Calculations on a Hf atom (bonded to 4 O, and to 3 O of the surface) of intact adsorbed Hf(OEt)4 on non-crystalline Al₂O₃ carrying 7.2 OH per nm² of surface (adsorption density 0.45 nm⁻²) with HSE06 ΔSCF on r2SCAN+rVV10 geometries (remark: not checked against measurements; one small patch, and a learned potential made the glass; the surface is metastable, as it has a lower form; a bond of the surface opens; less sure for a transition metal in a compound) yield a core-level Hf 4f7/2 binding-energy shift (relative to Hf bonded to 4 O in gaseous Hf(OEt)4) of -0.35 eV. With PBEsol ΔSCF on r2SCAN+rVV10 geometries, we obtain for an Al atom (bonded to C and 2 Cl, and to O of the surface) of intact adsorbed AlMeCl2 on Si(100)-(2×1) slab with one OH at the same end of every dimer in a row and one H at the opposite end (adsorption density 0.85 nm⁻²) (remark: its lab check passed, but had no case like this; the surface is metastable, as it has a lower form; its calibration, in a metal, may not carry over) an Al 2p3/2 binding energy (referenced to the vacuum level of the adsorbate-free surface, calibrated to one measured line) of 78.66 eV. With LDA, we obtain for anatase-phase TiO₂ with 1 Pb substituted for Ti and 1 O atom removed in a cell of 16 formula units (lowest-energy configuration found, zero stress, space group Pm, axes of the ideal anatase cell with a ≤ b) (remark: the same calculation in r2SCAN+rVV10 missed its lab check) a soft-mode fraction of the ionic dielectric tensor component ε_ion,cc of 0.36. Calculations on gaseous InMe2(SiH3) (name: dimethyl(silyl)indium) with G0W0@ωB97X-D3(BJ)//ωB97X-D3(BJ) (remark: not checked against measurements) yield an ionization energy of occupied level 8, counted from the highest, degenerate levels grouped of 24.0 eV and an ionization energy of occupied level 9, counted from the highest, degenerate levels grouped of 24.3 eV. Calculations on B on Si's site next to S on C's site in 4H-SiC (space group P63mc) (4H polytype, charge 0, spin 1/2, on the hexagonal site of C and the hexagonal site of Si, about Cs symmetry, nucleus: S with 1 B at 2.09 Å and 3 Si at 2.18 to 2.23 Å, part of the defect, 2.23 Å from the atom with the most spin) with DD-PBE0 on HSE06 geometries (remark: the cell is far too small for this state; sensitive to the k-mesh) yield a CQ(³³S) of 2.67 MHz and a spin density integrated over the atom's Voronoi cell of 0.023 electrons. With optB88-vdW//rev-vdW-DF2, we obtain for *(CH₃)₂NNH₂ → *CH₃N(CH₂)NH₂ + *H on CH₂CHCHCH₂*-precovered Ru(0001), 2.0 CH₂CHCHCH₂* nm⁻² (simulation cell of 1.02 nm² in the surface plane) (remark: the same calculation in rev-vdW-DF2 missed its lab check on clean surfaces' barriers) an energy barrier for the surface reaction from the adsorbed initial state of 0.70 eV and a change in apparent activation energy relative to the clean surface, both measured from the gas phase of 0.54 eV. With HSE06 ΔSCF, we obtain for an O atom (bonded to 4 Al at 1.82 to 2.04 Å; 4.3 Å from the defect's centre; 5.4 Å into the amorphous Al2O3 from the interface) at an O vacancy (charge +2; 3.7 Å into the amorphous Al2O3 from the interface) in a stack of a-Al₂O₃-coated a-SiO₂ (remark: atoms' shifts narrowly missed their lab check; one small model of the interface; includes a wider rearrangement of the stack) a ΔBE(O 1s) vs. the interior mean of defect-free amorphous Al₂O₃ of 1.23 eV. With r²SCAN, we obtain for the Be_B–C_B complex in h-boron nitride (space group P6₃/mmc, no. 194) (at the measured lattice, charge 0, atom: Be with 3 N at 1.53 to 1.59 Å, part of the defect) a ground-state Bader charge of Be of 1.66 e.